r²SCAN run on Na₂RhF₆ (sodium rhodium fluoride) [P4₂/mnm] finished: magnetic moment = 0.00 μ_B/atom
r²SCAN run on BaCa2Ag [Cmcm] finished: magnetic moment = 0.07 μ_B/atom
r²SCAN run on Am₂GeMoO₈ [I4̄] finished: magnetic moment = 1.00 μ_B/atom
r²SCAN run on Fr₂TlEuF₆ (francium thallium europium fluoride) [Fm3̄m] finished: magnetic moment = 0.00 μ_B/atom
r2SCAN+U run on Rb₂Ni₃RhF₁₂ (rubidium nickel rhodium fluoride) [R3̄m] finished: magnetic moment = 0.28 μ_B/atom
r²SCAN run on Y₈ZnAl₂ intermetallic [C2/m] finished: magnetic moment = 0.11 μ_B/atom
r²SCAN run on Sr₂NpN₃ (strontium neptunium nitride) [Cmc2₁] finished: magnetic moment = 0.00 μ_B/atom
r²SCAN run on Ti2Mn3Al [P63/mmc] finished: magnetic moment = 0.00 μ_B/atom
r²SCAN run on NiMn₃Cr₈S₁₆ (nickel manganese chromium sulfide) [R3m] finished: magnetic moment = 0.96 μ_B/atom
r2SCAN+U+rVV10 run on SrMn₃Br₈ (strontium manganese bromide) [R3̄m] finished: magnetic moment = 0.00 μ_B/atom
r²SCAN run on Mn₂TiGa intermetallic [P4/mmm] finished: magnetic moment = 0.89 μ_B/atom
r2SCAN+U run on FeEuP₂O₇ [P1̄] finished: magnetic moment = 0.27 μ_B/atom